Formula  Symmetry  Theory  Mixing enthalpy with respect to F-43m CdTe and F-43m CdSe [meV/atom]
cubic Cd4Te3Se  P-43m  BLYP+D3(BJ)+SOC  8.281